Calculated properties

compound	symmetry	system	experimental value	method	result
3C-SiC	F-43m	+3.6% shear strain between [001] and [110]	unstrained SiC (3C, F-43m): hole mass 0.45 m_e	PBEsol	hole conductivity effective mass (directional harmonic mean) 0.516 m₀; E(ε) − E(0) 10.21 meV/atom; shear stress σ_s 8.775 GPa
SnSi₄C₅	No. 82	-	-	GFN1-xTB (tight binding)	hole conductivity effective mass (directional harmonic mean) 0.777 m₀; G_VRH 120.3 GPa; Young's modulus (Voigt–Reuss–Hill average) 298.9 GPa; single-crystal elastic constant C11 326.7 GPa; single-crystal elastic constant C12 113.1 GPa